Simulation summary

In3AlO6 (space group P-6m2), -0.8% uniaxial strain along [11-20] by r²SCAN → minimum optical phonon frequency ω_min at the Γ point (imaginary modes negative) 83.37 cm-1
Hf2SSe3 (space group C2/m) by PET-MAD-S 1.6+D3(BJ) (machine-learned potential) → minimum optical phonon frequency ω_min at the Γ point (imaginary modes negative) 43.69 cm-1
B20 CoSi, +2.4% uniaxial strain along [110], other dimensions held by PET-OMat-S (machine-learned potential) → minimum optical phonon frequency ω_min at the Γ point (imaginary modes negative) 165.1 cm-1
MgY3N (space group Pm-3m), -3% biaxial strain in the (001) plane by r²SCAN → minimum optical phonon frequency ω_min at the Γ point (imaginary modes negative) 116.6 cm-1
In3GaTeS3 (space group Pm), +1.5% biaxial strain in the (001) plane by GGA-PBEsol → minimum optical phonon frequency ω_min at the Γ point (imaginary modes negative) 39.32 cm-1
Sr2PtSe (space group P4/mmm) by GGA-PBEsol → minimum optical phonon frequency ω_min at the Γ point (imaginary modes negative) 42.85 cm-1
IBrCl2 (space group P-1), at 8 GPa by r²SCAN+D3(BJ) → minimum optical phonon frequency ω_min at the Γ point (imaginary modes negative) 60.67 cm-1
MoB3 (space group R-3m), +0.8% biaxial strain in the (0001) plane by HSE12s → minimum optical phonon frequency ω_min at the Γ point (imaginary modes negative) 264.8 cm-1